Simulation summary

RPBE//rev-vdW-DF2 gives H2* dissociation to 2 H* on Rh(111) pre-covered with 7.9 O atoms/nm² (simulation cell of 1.01 nm² in the surface plane) (remark: not checked against measurements; the search may have missed a lower arrangement of the layer) an energy of reaction with all species adsorbed separately of -0.08 eV.
GGA-PBEsol predicts that Pt 2-atom cluster on dimerized Si(100)-(2×1) carrying a single H on every dimer atom (lowest-energy configuration found, surface reaction allowed) (remark: the same calculation in r2SCAN+rVV10 missed its lab check; it reacts with the surface, and a lower structure may well be missing; the program warned about an electronic state) has an energy released per atom on forming the adsorbed cluster from free gas-phase atoms (positive if exothermic) of 5.69 eV.
RPBE//r2SCAN+rVV10 gives H2 adsorbed on a full inhibitor layer of acetylacetone (enol) (bound by Hacac → C5H7O2* + ½ H2; 2.5 per nm²) on bare Ru(0001) (1.57 nm² cell) (remark: r2SCAN+rVV10 missed its lab check on layers' densities and losses; the adsorbed molecule has a nearly broken bond) a molecular ΔE_ads (negative for binding) of 0.04 eV.
r2SCAN+rVV10 predicts that HfO2:Ba (6.25 cat%) in the monoclinic P21/c phase with compensating V_O on 3.12% of sites (polar-phase (001) in-plane lattice, ε∥ = 0%, this phase in its lowest-energy epitaxial orientation, single quasirandom Hf30Ba2O62 supercell) has a mean Born dynamical charge of Ba of 2.86 e, a mean Born dynamical charge of Hf of 5.09 e and a mean Born dynamical charge of O of -2.56 e.